First-principles data

Calculations on PbHfO<sub>4</sub> (P2/c) with r2SCAN yield a high-frequency dielectric constant ε<sub>∞</sub> (r2SCAN) of 5.29. Calculations on Cu<sub>5</sub>AuGa<sub>2</sub>Al<sub>4</sub>O<sub>12</sub> (P2/m) with r2SCAN yield a formation energy from the elements of -2.0 eV/atom.